Calculated properties

GGA-PBEsol predicts that the (010) surface plane of CaSn4Se6 (calcium tin selenide) (Cmm2) (film 8.8 angstroms in thickness) has a surface energy of 0.25 J/m².

HSE06 hybrid DFT predicts that the (11-20) surface of LiTl2GaF6 (P-3m1) (8.8 Å film) has an ionization potential of 8.15 eV.